{"compound": "BaAuSn3", "space_group": "I4mm", "system": "In substituting for Au, 1 in 5", "method": "r2SCAN meta-GGA", "cell length a [angstrom]": 5.147, "unit-cell parameter c [angstrom]": 11.08, "average nearest-neighbor distance at the 5-coordinate dopant site [angstrom]": 2.950, "volume change per atom [%]": 2.474}
{"compound": "zinc-blende gallium nitride", "system": "Bi_Ga, substituted fraction x = 1/27", "method": "r2SCAN meta-GGA", "cell length a [angstrom]": 4.536, "average nearest-neighbor distance at the 4-coordinate dopant site [angstrom]": 2.251, "volume change per atom [%]": 2.588}
{"compound": "Ti8Si4CdSb11", "space_group": "Imm2", "method": "r2SCAN meta-GGA", "cell length a [angstrom]": 7.608, "unit-cell edge length b [angstrom]": 7.612, "unit-cell parameter c [angstrom]": 16.52}
{"compound": "Hf3TiS2Se6", "space_group": "C2", "method": "HSE06+D3", "cell length a [angstrom]": 12.66, "unit-cell edge length b [angstrom]": 7.310, "unit-cell parameter c [angstrom]": 6.238, "density [g cm⁻³]": 6.449, "avg. NN distance r_NN [angstrom]": 2.539, "conventional-cell β [degrees]": 90.29}
{"compound": "Zn8S5SeTe2", "space_group": "P3m1", "method": "HSE06 hybrid DFT", "cell length a [angstrom]": 3.989, "unit-cell parameter c [angstrom]": 26.12}
{"compound": "V5Cr", "space_group": "Cmmm", "system": "Mn substituting for V (site 2 of 3), 10% Mn", "method": "r2SCAN meta-GGA", "cell length a [angstrom]": 4.023, "unit-cell edge length b [angstrom]": 12.79, "unit-cell parameter c [angstrom]": 2.938, "average nearest-neighbor distance at the 14-coordinate dopant site [angstrom]": 2.704, "volume change per atom [%]": -2.351}
{"compound": "Ba5O4", "space_group": "I4/m", "method": "r2SCAN meta-GGA", "cell length a [angstrom]": 8.862, "unit-cell parameter c [angstrom]": 5.572, "density [g cm⁻³]": 5.697, "avg. NN distance r_NN [angstrom]": 2.671, "min. internuclear distance [angstrom]": 2.656}
{"compound": "Pb4SSe3", "space_group": "P4/mmm", "method": "r2SCAN meta-GGA", "cell length a [angstrom]": 4.336, "unit-cell parameter c [angstrom]": 12.26}
{"compound": "zinc-blende cadmium sulphide", "method": "r2SCAN meta-GGA", "cell length a [angstrom]": 5.878, "experiment": "a = 5.818 Å (β (cubic))"}
{"compound": "Sn2BiSbSe5", "space_group": "Cm", "method": "r2SCAN meta-GGA", "cell length a [angstrom]": 13.35, "unit-cell edge length b [angstrom]": 5.895, "unit-cell parameter c [angstrom]": 9.417, "density [g cm⁻³]": 6.062, "avg. NN distance r_NN [angstrom]": 2.781, "conventional-cell β [degrees]": 134.6}
{"compound": "Al4As3Sb", "space_group": "Amm2", "system": "P_Sb, substituted fraction x = 1/4", "method": "r2SCAN meta-GGA", "cell length a [angstrom]": 4.075, "unit-cell edge length b [angstrom]": 16.28, "unit-cell parameter c [angstrom]": 11.51, "average nearest-neighbor distance at the 4-coordinate dopant site [angstrom]": 2.401, "volume change per atom [%]": -2.279}
{"compound": "BaScCuTe3", "space_group": "Cmcm", "method": "r2SCAN meta-GGA", "cell length a [angstrom]": 4.346, "unit-cell edge length b [angstrom]": 14.80, "unit-cell parameter c [angstrom]": 11.06, "density [g cm⁻³]": 5.869, "avg. NN distance r_NN [angstrom]": 2.818, "average distance from Te to the nearest atom [angstrom]": 2.623}
{"compound": "Mg2HfCu9", "space_group": "R-3m", "system": "Pt_Cu (site 1 of 3), substituted fraction x = 1/36", "method": "DFT (PBEsol)", "cell length a [angstrom]": 4.845, "unit-cell parameter c [angstrom]": 24.10, "average nearest-neighbor distance at the 6-coordinate dopant site [angstrom]": 2.521, "volume change per atom [%]": 0.793}
{"compound": "Cd3Zn3Se2Te4", "space_group": "P3m1", "system": "Mn substituting for Zn (site 2 of 3), 1 in 9", "method": "r2SCAN meta-GGA", "cell length a [angstrom]": 4.373, "unit-cell parameter c [angstrom]": 21.71, "average nearest-neighbor distance at the 4-coordinate dopant site [angstrom]": 2.727, "volume change per atom [%]": 0.613}
{"compound": "Nb4SiC2", "space_group": "Cmcm", "system": "Sb_Si, substituted fraction x = 1/6", "method": "r2SCAN meta-GGA", "cell length a [angstrom]": 3.318, "unit-cell edge length b [angstrom]": 10.49, "unit-cell parameter c [angstrom]": 11.15, "average nearest-neighbor distance at the 6-coordinate dopant site [angstrom]": 2.706, "volume change per atom [%]": 1.610}
{"compound": "MgCd2Zn4O7", "space_group": "Cm", "method": "DFT (PBEsol)", "cell length a [angstrom]": 10.31, "unit-cell edge length b [angstrom]": 3.082, "unit-cell parameter c [angstrom]": 9.398}
{"compound": "9R-barium ruthenate", "space_group": "R-3m", "system": "Sb_Ru (site 1 of 2), substituted fraction x = 1/6", "method": "r2SCAN meta-GGA", "cell length a [angstrom]": 5.786, "unit-cell parameter c [angstrom]": 21.85, "average nearest-neighbor distance at the 6-coordinate dopant site [angstrom]": 1.997, "volume change per atom [%]": 2.583}
{"compound": "Zn3GeTe2F6", "space_group": "C2", "system": "Bi_Te, x_Bi = 12.5%", "method": "r2SCAN meta-GGA", "cell length a [angstrom]": 12.86, "unit-cell edge length b [angstrom]": 7.057, "unit-cell parameter c [angstrom]": 4.548, "average nearest-neighbor distance at the 4-coordinate dopant site [angstrom]": 2.719, "volume change per atom [%]": 0.881}
{"compound": "In7NP3As3", "space_group": "Imm2", "system": "Si_In (site 7 of 7), substituted fraction x = 1/14", "method": "r2SCAN meta-GGA", "cell length a [angstrom]": 4.117, "unit-cell edge length b [angstrom]": 4.132, "unit-cell parameter c [angstrom]": 40.61, "average nearest-neighbor distance at the 4-coordinate dopant site [angstrom]": 2.297, "volume change per atom [%]": -1.656}
{"compound": "Hf2CS", "space_group": "R3m", "system": "N_S, x_N = 25%", "method": "r2SCAN meta-GGA", "cell length a [angstrom]": 3.336, "unit-cell parameter c [angstrom]": 17.73, "average nearest-neighbor distance at the 6-coordinate dopant site [angstrom]": 2.494, "volume change per atom [%]": -4.080}
{"compound": "NbV2", "space_group": "Fd-3m", "system": "Ti substituting for Nb, 1 in 8", "method": "r2SCAN meta-GGA", "cell length a [angstrom]": 7.117, "average nearest-neighbor distance at the 16-coordinate dopant site [angstrom]": 2.969, "volume change per atom [%]": -0.386}
{"compound": "MgCd2Hg2S5", "space_group": "I-4m2", "system": "Sb_Mg, substituted fraction x = 1/5", "method": "r2SCAN meta-GGA", "cell length a [angstrom]": 4.183, "unit-cell parameter c [angstrom]": 29.23, "average nearest-neighbor distance at the 4-coordinate dopant site [angstrom]": 2.658, "volume change per atom [%]": 2.052}
{"compound": "Mg2Sc6O", "space_group": "Fm-3m", "method": "DFT (PBEsol)", "cell length a [angstrom]": 9.004}
{"compound": "CsInBr2", "space_group": "C2/c", "method": "r2SCAN meta-GGA", "cell length a [angstrom]": 10.53, "unit-cell edge length b [angstrom]": 9.540, "unit-cell parameter c [angstrom]": 8.150}